First-principles data

At the r2SCAN meta-GGA level, rhodium(III) oxide hydroxide [R3m] shows a ΔH_f of -0.97 eV per atom.

According to DFT (PBE), Li5SiN3 [C2/m] has a ΔH_f of -0.76 eV per atom.